Calculated properties

Cd-substituted ZnO in the layered hexagonal phase, kept flat, with Cd at 8.33% cation-site occupancy, epitaxially strained to the (0001) plane of the wurtzite phase at +1% biaxial strain, single Zn44Cd4O48 SQS; r2SCAN meta-GGA (remark: not checked against measurements); lattice constant a: 3.300 Å; lattice constant c: 4.836 Å
HF-assisted aqueous H2O2 oxidation of Si-H in the Si(SiH3)(OH)2-H model cluster of silicon, +3 explicit H2O, [preassociated etchant] = 1 M, stepwise oxidation; DLPNO-CCSD(T)/CBS//B3LYP-D4 plus ωB97M-V/SMD solvation (remark: this method missed its lab check); Gibbs energy of the reactant complex relative to the separated reactants (25 °C): 21.5 kJ/mol; Gibbs energy of the first transition state relative to the separated reactants (Si-O forms and 2 H transfers, 25 °C): 78.3 kJ/mol; Gibbs energy of the intermediate relative to the separated reactants (adduct, 25 °C): 72.5 kJ/mol; Gibbs energy of the second transition state relative to the separated reactants (H-O forms, Si-H breaks, O-O breaks and 2 H transfers, 25 °C): 109.2 kJ/mol; Gibbs energy of the product complex relative to the separated reactants (25 °C): -474.9 kJ/mol
adsorbate-free Rh(111), C atom (in CH3Al; bonded to 3 H and Al) of the adsorbed product of the step AlMe2* → AlMe* + Me* (earlier: AlMe3 monomer dissociates at its bond to Me), θ = 1.01 nm⁻²; PBEsol ΔSCF on r2SCAN+rVV10 geometries (remark: its lab check passed, but had no case like this; the product may have lower forms); core-level C 1s binding energy (from the Fermi level, calibrated to one measured line): 283.56 eV
diamond (C), (C_i–C_i) defect complex, charge 0, C1 symmetry, further mode above the host's phonon bands: the 5th highest of 8 calculated, largest on a C with 4 C as neighbours; r2SCAN meta-GGA (remark: the defect has a further local mode, which wasn't calculated); harmonic wavenumber: 1425 cm-1
Si(OH)3-Si(OH)3 silicon cluster model with its Si-Si bond oxidized by HO2⁻ in aqueous solution, 3 additional explicit water molecules, 1 M etchant, stepwise oxidation, alternative to the lowest pathway found; LC-ωPBE-D3(BJ)/SMD//B3LYP-D4 (remark: this method missed its lab check); Gibbs energy barrier at 25 °C (largest rise from the reactants or any minimum reached first): 48.9 kJ/mol
amorphous 4:1:1 indium-gallium-zinc oxide, O atom (bonded to 5 In at 2.19 to 2.41 Å), undefected host, quenched structure no. 6; r2SCAN with semicore states (remark: such values missed their lab check; a learned potential made the glass); quadrupole coupling C_Q of ¹⁷O: 2.32 MHz
silicon (100) surface in the 2×1 reconstruction with one fluorine atom at each end of every dimer, etch step (*Si)2(*SiF)SiF → the surface without it + SiF2(g) (SiF2 leaving, with its neighbour's F; doped with P; P in place of a subsurface Si, two bonds from the site), supercell cross-section 1.18 nm²; rev-vdW-DF2//r2SCAN+rVV10 (remark: not checked against measurements; a state is metallic, and so sensitive to the k-mesh); reaction energy (to the separated products, at the best site found): 3.61 eV
hydroxylated monoclinic HfO2(001) with 7.6 bridging OH per nm², recoil ejection of Hf from the surface, kick along the outward normal to the Hf atom, which has 6 Hf-O bonds to the surface and lies 1.70 Å below the highest atom, 1.06 nm² cell at 0 K, one trajectory after a recoil of 12.63 eV, the departing fragment being the kicked atoms with any ligands that hung on them, less any that have broken away; r2SCAN molecular dynamics (remark: may be off, as the trajectory didn't conserve energy well); magnetic moment within the departing fragment's atomic spheres (at 14.8 fs): 0.00 μB; magnetic moment within the departing fragment's atomic spheres (at 31.3 fs): 0.00 μB; magnetic moment within the departing fragment's atomic spheres (at 50.8 fs): 0.00 μB; magnetic moment within the departing fragment's atomic spheres (at 73.3 fs): 0.00 μB; magnetic moment within the departing fragment's atomic spheres (at 103.3 fs): 0.00 μB; magnetic moment within the departing fragment's atomic spheres (at 145.3 fs): 0.00 μB
cassiterite (SnO2), (In_Sn–F_O) defect complex, charge-state-specific ground-state geometry; DD-r2SCAN (remark: not checked against measurements); relaxation volume (charge 0): 4.4 Å³; slope of the formation energy with tensile biaxial strain in the (001) plane (charge 0): -66 meV/%; slope of the formation energy with tensile strain under uniaxial stress along [100] (charge 0): -13 meV/%
H interstitial in 1:1:1 (In:Ga:Mg) amorphous In-Ga-Mg oxide, sample #5, 154 atoms; HSE06 + transition-state theory with r2SCAN prefactors (remark: a learned potential made the glass; the activation energy is too high, to judge by measurements on In-Ga-Zn oxides); log10 of the defect's diffusivity in cm²/s (at 100 °C, Fermi level at the conduction band minimum, with trapping at charge -1): -26.1; log10 of the defect's diffusivity in cm²/s (at 200 °C, Fermi level at the conduction band minimum, with trapping at charge -1): -20.5; log10 of the defect's diffusivity in cm²/s (at 300 °C, Fermi level at the conduction band minimum, with trapping at charge -1): -16.9; log10 of the defect's diffusivity in cm²/s (at 400 °C, Fermi level at the conduction band minimum, with trapping at charge -1): -14.3
Ni2Si (space group Pnma), solute Sn atoms, chemical potentials bounded by the elemental phases or spontaneous vacancy formation, competing compounds not considered; r2SCAN meta-GGA (remark: this method missed its lab check; this route is in doubt); equilibrium activation energy of diffusion by Ni vacancies, from its most stable site (Ni-rich): 5.38 eV; equilibrium activation energy of diffusion by Ni vacancies, from its most stable site (Si-rich): 2.22 eV
indium-doped ZrO2, monoclinic P21/c polymorph, 6.25% cation-site substitution, 1.56% of O sites vacant as compensation, coherent with the (001) plane of the polar phase at 0% biaxial strain, in its own most stable orientation, one SQS supercell (Zr30In2O63); r2SCAN+rVV10 (remark: not checked against measurements); energy relative to the polar Pca21 film: -27.7 meV per formula unit
wurtzite AlN, (V_N–Si_Al) defect complex, charge +1, spin 1/2, about Cs symmetry, nucleus: N with 1 Si at 1.80 Å and 3 Al at 1.91 to 1.94 Å, 1.8 Å from the atom with the most spin; HSE06 hybrid DFT; net p spin on the atom (in its PAW sphere): 0.029 electrons
dried amorphous SiO2, with strained, exposed Si and 1.4 free OH per nm², N atom (bonded to 2 C and Sn, and to Si of the surface; one of 2 alike) of intact adsorbed Sn(NMe2)4, coverage 0.69 per nm²; HSE06 ΔSCF on r2SCAN+rVV10 geometries (remark: its lab check passed, but had no case like this; one small patch, and a learned potential made the glass; the surface is metastable, as it has a lower form); core-level N 1s binding energy (from the vacuum level of the adsorbate-free surface, calibrated to one measured line): 405.17 eV
a free-standing (101) film of 6 cation layers cut from tetragonal (P42/nmc) ZrO2, indexed on a 3.6 × 3.6 × 5.2 Å cell, with 2 H2O taken up on each face, doped with 1 Ge for Zr per 45 Å² cell, dopants in the outermost cation layer; PBEsol on r2SCAN+rVV10 geometries (remark: not checked against measurements); solution energy (taking up rutile GeO2 and giving off monoclinic ZrO2): -0.239 eV per Ge
Si dangling bond back-bonded to three O atoms near the Si(001)/SiO2 interface, model 3, 3.6 Å into the amorphous SiO2 from interface 2, total charge 0, reaction: Si• + H2S → Si-SH + H; HSE06 hybrid DFT (remark: one path at one site in one model; not checked against measurements); energy of the initial state relative to the neutral dangling bond alone and H2S in the gas: 0.07 eV; energy of the transition state relative to the neutral dangling bond alone and H2S in the gas: 0.26 eV; energy of the final state relative to the neutral dangling bond alone and H2S in the gas: 0.16 eV
4H-SiC (11-20), clean, C atom (bonded to 2 O and C, and to C of the surface) of intact adsorbed acetic acid, θ = 0.93 nm⁻²; r2SCAN ΔSCF on r2SCAN+rVV10 geometries (remark: not checked against measurements; at best metastable, as a reacted form is lower); core-level C 1s binding-energy shift (relative to C bonded to 2 O and C in gaseous AcOH): -1.78 eV; initial-state part of the C 1s shift (relative to C bonded to 2 O and C in gaseous AcOH): 0.98 eV; final-state (screening) part of the C 1s shift (relative to C bonded to 2 O and C in gaseous AcOH): -2.76 eV
Cp2MoH2_ads → CpMoH2_ads + Cp_ads on Mo(110) precovered with 11.4 nm⁻² of O, cell cross-section 1.75 nm^2; harmonic transition-state theory on RPBE//rev-vdW-DF2 (remark: an adsorbate's ring lies on the surface, and has nearly left its metal; the layer has a lower arrangement that the search missed; the barrier may be far too high, as the path may not begin at the reactant's lowest pose; the saddle has no imaginary mode on a rigid slab; the layer rearranges into a higher form than its reference, and a lower one may exist; may be too fast, as any rise to the separated fragments isn't counted; the reactant is unbound in this method, so this means little); log10 of the forward rate constant in s⁻¹ (200 °C): 3.3; log10 of the forward rate constant in s⁻¹ (300 °C): 4.9; log10 of the forward rate constant in s⁻¹ (400 °C): 6.0
Cu (space group Fm-3m), pair of substitutional Zn and F atoms on the Cu sublattice, supercell of 108 sites, pair distance 2.35 Å, ideal sites 2.53 Å apart, 3 shared host neighbours; r2SCAN meta-GGA; shortest F-Cu distance: 2.26 Å; displacement of F off the lattice site: 0.40 Å
a bilayer of GaSe-type GaInSe2 (Se-In-Ga-Se from the bottom) on SnSe2 sliding from AbC AbbA to AbC BccB stacking, sites lettered from the bottom, anions in capitals, strained to a common lattice; rev-vdW-DF2 (remark: not checked against measurements; sensitive to the choice of valence shells); interlayer binding energy (in AbC AbbA stacking): 17.21 meV/Å²; sliding barrier (out of AbC AbbA stacking): 22.38 meV per unit cell; sliding barrier per area (out of AbC AbbA stacking): 1.725 meV/Å²; sliding barrier (out of AbC BccB stacking): 14.14 meV per unit cell; peak interlayer shear stress (out of AbC AbbA stacking): 367 MPa
interstitial Ti in a-SiOₓ with stoichiometry parameter x = 1.5, q = 0, mean over supercells; r2SCAN meta-GGA (remark: the glass is a bond-switching model; charge or spin leaves the guest in some cells); net spin moment (at the transition state of migration): 2 μB; distance from Ti to its nearest atom (at the transition state of migration): 2.12 Å; strain energy of the glass (at the transition state of migration): 2.64 eV
surfaceward diffusion of B at RhSi(011) with the MnP structure (Si termination), lattice parameters ordered b < a < c, 1.3 atoms nm⁻² B, B moving from its lowest-energy site at 0–2.15 Å depth up to its lowest-energy site on the surface; rev-vdW-DF2 (remark: not checked against measurements; metastable, as a structure with a displaced host atom lies lower); overall barrier (without zero-point energy): 0.70 eV; zero-point correction to the barrier: -0.01 eV; rate prefactor (300 °C): 6e+12 s⁻¹
non-crystalline In-Ga oxide of metal composition In:Ga = 1:5, Ga atom (bonded to 5 O; 3.92 Å from the defect) at interstitial H (charge +1; as a hydroxyl; nearest metals Ga at 2.3 Å, Ga at 2.6 Å, Ga at 2.8 Å, Ga at 2.8 Å and Ga at 2.8 Å); r2SCAN meta-GGA (remark: such values missed their lab check; a learned potential made the glass); quadrupole coupling C_Q of ⁷¹Ga: 11.0 MHz; field-gradient asymmetry η: 0.53
non-crystalline In-Zn oxide of metal composition In:Zn = 2:1, O atom (bonded to 2 In and 2 Zn; to 1 In and 2 Zn without the defect; 3.53 Å from the defect) at an O vacancy holding one H (charge +1; as H on metal; the missing O was bonded to 2 In and 1 Zn; nearest metals Zn at 1.8 Å, In at 2.1 Å, In at 2.6 Å, In at 3.7 Å and Zn at 3.8 Å); r2SCAN meta-GGA (remark: not checked against measurements; a learned potential made the glass; includes a lasting rearrangement of the glass; without the cell's charged background, about 0.2 eV higher per unit of positive charge; with the core hole its sign may differ); initial-state O 1s binding-energy shift (relative to its element's mean in the defect-free film): 0.23 eV; initial-state O 1s binding-energy shift (relative to the same atom without the defect): 0.48 eV
Ni_1 on Re(0001); r2SCAN+rVV10; distance to the nearest Re atom (at its lowest site): 2.40 Å; height above the clean surface's outermost atom (at its lowest site): 1.80 Å; Bader charge (at its lowest site): -0.15 e; magnitude of its Hirshfeld spin moment (at its lowest site): 0.00 μB; energy in the hcp hollow less that in the fcc hollow: -0.285 eV
the reaction Co(iPr-amd)2(g) + 4 SiH3Cl(g) → CoSi2(s) + 2 CH3CH(CH3)NCCH2(g) + 2 SiCl2(g) + 2 CH3CN(g) + C2H4(g) + 9 H2(g), iPr-amd: N,N'-diisopropylacetamidinate; RPBE//rev-vdW-DF2 (remark: this method missed its lab check, putting depositions too far uphill); electronic reaction energy: 5.83 eV; reaction free energy with each gas at 1 bar (200 °C): -2.96 eV; reaction free energy with each gas at 1 bar (300 °C): -4.52 eV; reaction free energy with each gas at 1 bar (400 °C): -6.08 eV
2H-WSe2 (P63/mmc) substitutionally doped with rhenium to 3.2×10²⁰ cm⁻³ (2% of the tungsten sites), bulk vdW solid, neutral dopant array, undoped-host lattice parameters from r2SCAN+rVV10, site point group mm2, SOC off; LAK on r2SCAN+rVV10 geometries (remark: not checked against measurements; another form is close in energy, and other methods may prefer it); shift of the valence band edge on doping (aligned at the host's cores): -0.014 eV; spectral weight kept by the valence band edge: 98 %; share of the valence band edge on Re: 1.6 %; spin splitting of the valence band edge (minority minus majority): 0.023 eV; shift of the conduction band edge on doping (aligned at the host's cores): 0.000 eV; spectral weight kept by the conduction band edge: 86 %
P21/c HfO2 with 6.25% of the cations replaced by Y and 3.12% by Mo, relaxed lattice parameters and positions (zero stress), one Hf29Y2MoO64 SQS, no configurational averaging; HSE06 hybrid DFT; mean static permittivity (at fixed strain): 18.0; lowest principal static permittivity (at fixed strain): 14.7; middle principal static permittivity (at fixed strain): 18.5; highest principal static permittivity (at fixed strain): 20.7
WOCl4(a) → WOCl3(a) + Cl(a) on Si-terminated t-WSi2(112) predosed to a coverage of 12.1 O atoms/nm², cell cross-section 1.24 nm^2; r2SCAN+rVV10//rev-vdW-DF2 (remark: this method puts whole depositions too far uphill; the surface itself rearranges; it may split as it lands; the layer rearranges into a higher form than its reference, and a lower one may exist; an adsorbed state may be short-lived; may include a further rebuilding of the surface); reaction energy (each species adsorbed separately): 0.07 eV
monolayer PbGeSSe adopting the SnS structure, with Ge and Se located above Pb and S, nonpolar reference, fully relaxed; r2SCAN meta-GGA (remark: not checked against measurements); energy relative to the polar form: 88.74 meV per 4-atom cell
V_Si near the nitrided SiO2/4H-SiC interface on the polar faces, 0.6 Å into the 4H-SiC from interface 1, the Si face, (0001), of 4H-SiC against nitrided SiO2, at a site bonded to 3 C + 1 N, Fermi level at the VBM of 4H-SiC, against Si; HISS (remark: one site in one model; a broken-symmetry spin state; not checked against measurements); formation energy (charge -1): 10.33 eV
gaseous HfCl(NMe2)2, name: chlorobis(dimethylamido)hafnium; binary-encounter-Bethe (BEB) theory on G0W0 levels//ωB97X-D3(BJ) (remark: not checked against measurements); peak total electron-impact ionization cross section: 26.1 Å²; electron energy at the peak of the ionization cross section: 70 eV